Computed values

When Ge on Si's site next to S on Si's site in diamond cubic Si in Fd-3m (charge +1, spin 1/2, about C3v symmetry, nucleus: S with 3 Si at 2.34 Å, part of the defect, 2.87 Å from the atom with the most spin) is calculated with DD-PBE0 on HSE06 geometries (remark: the isotropic part lacks core polarization), the isotropic ³³S hyperfine coupling a is 198 MHz and the axial ³³S hyperfine coupling b (A∥ = a + 2b) is 0.30 MHz.